Calculations on In3GaO6 in Cm with HSE06 yield a theoretical E_g (direct) of 2.88 eV and a theoretical E_g^SOC of 2.84 eV. With r2SCAN, we obtain for Zr24AsO47 in P1 a theoretical band-gap energy of 0.92 eV. With r2SCAN, we obtain for GdHf16V(CN2)9N18 in P3 (remark: the magnetic order is undecided) a maximum magnetic moment on an individual atom of 6.88 Bohr magnetons, a magnetization of 0.10 T and a ferromagnetic stabilization energy relative to the lowest competing magnetic order of 0.0 meV per magnetic atom. Calculations on ScTiN in P4/nmm with revTPSS yield a volumetric mass density of 4.34 g/cc and a DOS at E_F of 0.59 per eV per atom. Calculations on TaMoSe in P4/nmm with optB86b-vdW yield a ΔH_f of -0.34 eV per atom. Calculations on chalcopyrite copper indium sulfide in I-42d with r²SCAN+rVV10 yield a ⟨γ⟩_Wulff of 0.69 J m⁻², a Wulff area fraction of the main facet family of 40 %, a flatness of the crystal's equilibrium form of 1, an elongation of the equilibrium crystal shape of 1.19, an equilibrium crystal shape (ECS) sphericity Ψ of 0.93 and a ΔE_f (5 nm particle) of -0.522 eV per atom. Calculations on Y2RuRh in Fm-3m with r2SCAN yield a ΔH_f of -0.60 eV per atom. With HSE06, we obtain for Tl3In3Al2S8 in Cc a theoretical band-gap energy of 2.36 eV. Calculations on CuAl2Si4O12 in P-1 with r²SCAN+U+rVV10 yield a volumetric mass density of 3.34 g/cc and a ΔE vs. competing phases of 57 meV per atom. Calculations on a neutral O vacancy (V_O) in La5Ir2O12 in C2/m (in the oxygen-rich limit) with r2SCAN yield an energy of formation of 3.13 eV. With r2SCAN, we obtain for BiAlF6 in R-3 a volumetric mass density of 6.69 g/cc, a ΔE vs. competing phases of 106 meV per atom and an E_coh of 4.53 eV per atom. With r²SCAN+D4, we obtain for ZnPtTe4 in P2/m a ΔH_f of -0.28 eV per atom. Calculations on Mo3Zn2N in P4132 (slab: large) with r2SCAN yield a carbon adsorption energy minus oxygen adsorption energy with the r2SCAN meta-GGA functional of 3.22 eV. Calculations on MgAl26As26Te in F-43m with r²SCANh yield a theoretical band-gap energy of 2.16 eV. With r2SCAN, we obtain for the (11-2) surface of Pt3InSn5 in C2/c an E_surf of 0.62 J m⁻². With DD-r²SCANH with spin-orbit coupling, we obtain for BaBeTe2 in I4/mcm a theoretical band-gap energy of 1.34 eV. Calculations on α-Bi2O2(SeO3) with r²SCAN+rVV10 yield a magnetization M of 0.00 μB per atom. Calculations on LiCdAlF6 in P-6c2 with r²SCAN+rVV10 yield a volumetric mass density of 4.30 g/cc, a ΔE vs. competing phases of 13 meV per atom and an E_coh of 4.63 eV per atom. Calculations on Ba2CeO4 in Pbam with r2SCAN yield an elastic shear modulus of 38 GPa and a Young's modulus E of 101 GPa. Calculations on La6MoO12 in R-3 with derived from the study of a defect (r²SCAN, against HSE06's band edges), and from the study of self-trapping (r²SCAN, with the carrier's self-interaction removed) yield a hole-to-proton replacement energy of -1.39 eV. With RPBE, we obtain for the Ni7Pd3 (11-2) surface in C2/m (remark: on (11−2), C next to Ni, O to Ni and Pd) a final-state energy E_FS for CO2 dissociation (adjacent fragments, RPBE) of 0.09 eV. With PBEsol, we obtain for Hf2GaB2Bi in Imm2 a mean atomic volume of 15.9 Å³ per atom. Calculations on La2PtSb2 in I-42d with r²SCAN+rVV10 yield a mean atomic volume of 29.8 Å³ per atom. With r2SCAN, we obtain for ThCo in Pm-3m a magnetization M of 0.55 μB per atom.